First-principles data

rVV10 gives MoReTe4 in P-6m2 a volume of 27.0 Å³ per atom.